Calculated properties

Hf(NMe2)4 adsorbed on Mo(110), with half a layer of O in threefold hollows (2×1), coverage 0.89 × 10¹⁴ cm⁻², molecular state | vdW-DF2 (remark: partly dissociated, with a bond stretched by over 18%; at best metastable, as a reacted form is lower in r2SCAN+rVV10) | d_min(Hf_ads-O_surf): 2.26 Å